DFT results

At the HSE03+SOC level, CuBSTe [I2_12_12_1] shows a volume of 17.7 Å³/atom.
At the PET-OMAD-S (machine-learned potential) level, V4NiGa [Cmmm] shows a volume of 12.5 Å³/atom.